Simulation summary

| formula | space group | case | method | remark | ε(+/0) − Ev [eV] | ∂(ε(+1/0) − E_VBM)/∂P [meV/GPa] | d(EC − ET)/dp, +1/0 level [meV/GPa] |
|---|---|---|---|---|---|---|---|
| alpha-quartz SiO2 | P3221 | B on Si's site next to interstitial Cu, in its lowest form at each charge | DD-r2SCAN | not checked against measurements | 4.85 | 31 | 98 |